Calculated properties

HSE06 run on CuCa4O5 (space group I4/m, tetragonal) finished: largest spin moment on one atom = 0.729 μB
SCAN+rVV10 run on MnGeO2 (space group Cmc21), +2% biaxial strain in the (010) plane finished: largest spin moment on one atom = 4.393 μB
r2SCAN+rVV10 run on VNiCo4S8 (space group R3m, rhombohedral) finished: largest spin moment on one atom = 2.125 μB
HSE06 run on Ru2SrBaO6 (space group Imm2, orthorhombic) finished: largest spin moment on one atom = 1.432 μB